- OH-terminated β-Ga₂O₃(010) (5.8 terminal and 5.8 bridging groups per nm²) after exchange of 0.7 OH groups per nm² for fluorine, simulation cell with a 1.37 nm² cross-section parallel to the surface: r²SCAN+rVV10 (remark: from a provisional projection) bond-averaged F-Ga ICOHP for added F atoms with Ga coordination number 1 -6.21 eV, mean fluorine–gallium bond order (ICOBI) for added fluorine bound to 1 Ga 0.55